DFT results

We ran HSE06 on Au on a lattice site neighboring an interstitial H atom in diamond cubic elemental silicon (Fd-3m, cubic) (charge -1, spin 1/2, about C1 symmetry, nucleus: Si with 3 Si at 2.31 to 2.36 Å, 1 Au at 2.43 Å and 1 H at 2.55 Å, 3.91 Å from the atom with the most spin) (remark: the isotropic part lacks core polarization) and found that its weakest principal silicon-29 hyperfine coupling is -54.8 MHz, its ²⁹Si principal hyperfine coupling constant (intermediate in magnitude) is -56.1 MHz and its largest-magnitude principal component of A(²⁹Si) is -116 MHz.
We ran HSE06 on a substitutional Mg impurity at the Si site in 4H-carborundum (4H polytype, charge 0, spin 1, on the quasi-cubic site of Si, about Cs symmetry, nucleus: Si with 4 C at 1.85 to 1.89 Å, 1.85 Å from the atom with the most spin, mean of 2 alike) (remark: the isotropic part lacks core polarization) and found that its weakest principal silicon-29 hyperfine coupling is 13.2 MHz, its ²⁹Si principal hyperfine coupling constant (intermediate in magnitude) is 14.1 MHz and its largest-magnitude principal component of A(²⁹Si) is 14.7 MHz.
We ran HSE06 on a substitutional Zn impurity at the Si site in low quartz (silicon dioxide) (charge -1, spin 1/2, about C2 symmetry, nucleus: Si with 4 O at 1.60 to 1.61 Å, 4.1 Å from the atom with the most spin, mean of 2 alike) (remark: the isotropic part lacks core polarization) and found that its weakest principal silicon-29 hyperfine coupling is -0.54 MHz, its ²⁹Si principal hyperfine coupling constant (intermediate in magnitude) is -0.56 MHz and its largest-magnitude principal component of A(²⁹Si) is -1.28 MHz.
When a substitutional O impurity at the N site neighboring a vacant N site in beta-trisilicon tetranitride (charge -1, spin 1/2, on the N site with 3 Si at a mean 1.73 Å and the N site with 3 Si at a mean 1.74 Å, about Cs symmetry, nucleus: Si with 2 N at 1.90 to 1.91 Å and 2 Si at 2.33 Å, with the most spin) is calculated with HSE06 (remark: the isotropic part lacks core polarization), the weakest principal silicon-29 hyperfine coupling is -181 MHz, the ²⁹Si principal hyperfine coupling constant (intermediate in magnitude) is -182 MHz and the largest-magnitude principal component of A(²⁹Si) is -392 MHz.